Calculated properties

[r2SCAN meta-GGA] intermetallic W6PtNi [P4/mmm], Mn(Ni) defect, 1 of 4 replaced: density of states within about 0.4 eV of the Fermi level = 0.731 states/eV per atom, spin polarisation near the Fermi level = -0.81 %, net spin moment of the cell = 3.969 μB, largest spin moment on one atom = 3.479 μB